When AgIn₂SbTe₂ [I4̄m2, no. 119] is calculated with PBEsol, the shear modulus (Hill average) is 15.97 GPa, the Young's modulus (Hill average) is 42.70 GPa, the elastic constant C11 is 69.44 GPa, the elastic constant C12 is 24.98 GPa, the elastic constant C13 is 36.99 GPa and the elastic constant C33 is 56.76 GPa.
When a neutral Te vacancy (next to 2 Bi, 3 Na and 1 Sb) in Na2BiSbTe4 [P2/m] (32-atom cell) is calculated with HSE06, the calculated widest gap near the Fermi level is 0.986 eV and the calculated gap between filled and empty levels is 0.986 eV.
We ran HSE06 on the (1 0 0) face of Ca₄PbTe₅ [I4/mmm, no. 139] (6.7 Å thick film) and found that its electron affinity is 4.02 eV.
When the (0 0 1) face of LaYBi [I4/mmm, no. 139] (8.9 Å thick film) is calculated with HSEsol+SOC, the density of states within about 0.2 eV of the Fermi level is 0.712 states/eV per atom.
When the (110) surface of BaY2Ag3 [P4/mmm] (10.5 Å film) is calculated with EV93, the density of states within about 0.2 eV of the Fermi level is 0.906 states/eV per atom.
When Y3Sc5N8 [C2/m] is calculated with SG4, the calculated gap between filled and empty levels is 0.000 eV.
We ran MVS on S substituting for Se (site 1 of 3) in Sc8As3Se4 [C2/m] (12.5% S) and found that its density of states within about 0.4 eV of the Fermi level is 0.452 states/eV per atom.
When thortveitite-type Sc₂Ge₂O₇ is calculated with HSEsol, the calculated widest gap near the Fermi level is 6.416 eV and the calculated gap between filled and empty levels is 6.416 eV.
We ran vdW-DF2 on a neutral O-site vacancy (VO) (site 2 of 3) in BaGaP₂O₈ [C2/m, no. 12] (simulation box of 36 atoms) and found that its density of states within about 0.4 eV of the Fermi level is 0.482 states/eV per atom.
When the (0 0 1) face of NiAu [P4/nmm, no. 129] (13.9 Å thick film) is calculated with PBEsol, the density of states within about 0.2 eV of the Fermi level is 1.100 states/eV per atom, the spin polarisation near the Fermi level is -62.84 % and the largest spin moment on one atom is 0.549 μB.
When a Li-on-Cu substitution (LiCu) in LaYPdCu [F4̄3m, no. 216] (site fraction 1/8) is calculated with r²SCAN, the lattice constant a is 7.178 Å, the mean distance from the doped site to its 8 nearest neighbours is 3.182 Å and the change in volume per atom is 0.806 %.
We ran MS-B86bl on the (1 1 0) face of GaSn₂Sb [I4̄2d, no. 122] (4.5 Å thick film) (remark: doubtful: it includes the strain energy of another functional's geometry) and found that its surface energy is 0.46 J/m².
We ran r²SCAN on Cu₄Si [I4/m, no. 87] and found that its density of states within about 0.2 eV of the Fermi level is 0.251 states/eV per atom.
We ran AM05 on Ga3Al10Zn2P6As9 [P1] (close pair) and found that its calculated widest gap near the Fermi level is 1.348 eV and its calculated gap between filled and empty levels is 0.000 eV.
When a Mo-on-W substitution (MoW) (6-fold site) in a sheet of WSTe (site fraction 1/12) is calculated with r²SCAN, the substitution energy is -0.43 eV.
We ran HSE06 on PtPd₄Bi [C2/m, no. 12] and found that its calculated band gap is 0.00 eV.
We ran HSE12s on the (0 0 1) face of Ti₃V₂N₄ [C2/m, no. 12] (12.4 Å thick film) and found that its calculated band gap is 0.00 eV.
When a Sb-on-Si substitution (SbSi) in SrCu₂SiS₄ [I4̄2m, no. 121] (site fraction 1/4) is calculated with PBEsol, the substitution energy is 2.99 eV.
We ran PET-OMat-S (machine-learned potential) on the (1 0 0) face of Mg₂YAu₂ [I4/mmm, no. 139] (4.0 Å thick film) and found that its surface energy is 0.85 J/m².
When SrMg₆Au₄ [P6̄m2, no. 187] is calculated with PBEsol, the density of states within about 0.4 eV of the Fermi level is 0.437 states/eV per atom.
When the (1 1 0) face of Sr₄ZnIn₃ [P4/mmm, no. 123] (8.3 Å thick film) is calculated with SOGGA (remark: doubtful: it includes the strain energy of another functional's geometry), the surface energy is 0.63 J/m².
When Se₁₈S₈I [P1, no. 1] (near configuration) is calculated with r2SCAN+rVV10, the calculated widest gap near the Fermi level is 1.334 eV and the calculated gap between filled and empty levels is 1.334 eV.
We ran AM05 on La₃AlO [Cmcm, no. 63] and found that its density of states within about 0.4 eV of the Fermi level is 0.906 states/eV per atom.
When the (1 0 0) face of LaGa₂Al₄ [Cmmm, no. 65] (10.6 Å thick film) is calculated with HSE06, the calculated band gap is 0.00 eV.
When HfTa₂TiSe₈ [Cm, no. 8] is calculated with HSE06+D3(BJ), the calculated band gap is 0.00 eV.
We ran MS1 on a neutral Ta-on-Fe antisite (Ta_Fe) in Ta₆VFe [I4/mmm, no. 139] (simulation box of 32 atoms) and found that its density of states within about 0.4 eV of the Fermi level is 1.075 states/eV per atom.
We ran optPBE-vdW on an Al-on-Sn substitution (AlSn) in Au₃In₄Sn₂ [P3̄m1, no. 164] (site fraction 1/8) and found that its density of states within about 0.4 eV of the Fermi level is 0.345 states/eV per atom.
When the (112̄0) face of Na₃LaCl₆ [R3̄, no. 148] (10.5 Å thick film) is calculated with mBEEF (remark: doubtful: it includes the strain energy of another functional's geometry), the surface energy is 0.31 J/m².
When Cd₂HgC₃N₆ [C2/m, no. 12] is calculated with r²SCAN (remark: doubtful), the hole mass (harmonic mean over directions) is 0.785 m_e.
We ran r²SCAN on the (0 0 1) face of Mn₅Ga₆ [Immm, no. 71] (17.7 Å thick film) and found that its work function is 4.37 eV.
We ran EAM (force field) on Au₄Ag₃ [Immm, no. 71] and found that its shear modulus (Hill average) is 33.68 GPa, its Young's modulus (Hill average) is 93.67 GPa, its Poisson's ratio (Hill average) is 0.391, its longitudinal speed of sound in a polycrystal is 3.454 km/s, its transverse speed of sound in a polycrystal is 1.463 km/s and its elastic Debye temperature is 192.4 K.
We ran HSE06 on a W-on-Zr substitution (WZr) in Zr₂AgSe₄ [I4₁/amd, no. 141] (site fraction 1/8) (remark: doubtful: the average over energy may be far from the value at the Fermi level itself, and can even change the other way) and found that its density of states within about 0.4 eV of the Fermi level is 0.078 states/eV per atom.